Computed values

[HSE06+D3(BJ)] ordered ScSbS₁.₅Se₁.₅ (R3m, #160), Cl_{S} (site 1 of 3), 1-in-12 replacement: substitution energy = 0.33 eV
[hybrid DFT (HSE06)] Rb₂Cs₂OBr₂ (I4/mmm, #139), Cl_{O}, 1-in-5 replacement: substitution energy = -0.09 eV
[optB88-vdW] ZnCd₅S₄Te₂ (P3m1, #156), Br_{Te} (site 2 of 2), 1-in-8 replacement (remark: doubtful: it includes the strain energy of another functional's geometry): substitution energy = -0.50 eV
[DFT-PBEsol] Y2IrRh (Fm-3m), Ag substituting for Ir, 1 in 8: substitution energy = 0.92 eV
[hybrid DFT (HSE06)] BaSi₄O₉ (P6̄c2, #188), Be_{Si} (4-fold site), 1-in-8 replacement: substitution energy = 5.62 eV
[AM05] B20 NiSi (P2₁3, #198), Au_{Si}, 1-in-16 replacement (remark: doubtful: it includes the strain energy of another functional's geometry): substitution energy = 0.03 eV
[DFT (LDA)] cubic AlP, Pd_{Al}, 1-in-27 replacement (remark: doubtful: it includes the strain energy of another functional's geometry): substitution energy = 2.40 eV
[PET-OMat-S+D3(BJ) (machine-learned potential)] SbSeCl (R3̄m, #166), Sn_{Sb}, 1-in-8 replacement: substitution energy = -0.22 eV